DFT results

formula & symmetry & theory & result \\
\hline
KLi2SbS4 & I-42m & DFT-r2SCAN & main component V_zz of the EFG tensor at S 19.4 ×10²¹ V/m²; η_Q(S) 0.14; S quadrupolar coupling magnitude 32.6 MHz; highest nuclear quadrupole resonance frequency of sulfur 16.4 MHz \\
lanthanum iron carbide La₃FeC₄ & C2/m, #12 & DFT-r2SCAN & main component V_zz of the EFG tensor at Fe -14.3 ×10²¹ V/m²; η_Q(Fe) 0.21 \\